Calculated properties

the gas-phase oxidative addition Ir(hfac)(CO) + HI → IrH(hfac)I(CO), hfac: hexafluoroacetylacetonate; ωB97X-D3(BJ); Hirshfeld charge on Ir in the product: 0.24 e